According to PET-OMat-S (machine-learned potential), BeFe2Si (space group No. 123) (remark: without LO-TO splitting) has a highest phonon wavenumber at q = 0 (without LO–TO splitting) of 490 1/cm.